RbCr$_{3}$O$_{8}$ (C2/m); r²SCAN; magnetization M: 0.00 μB per atom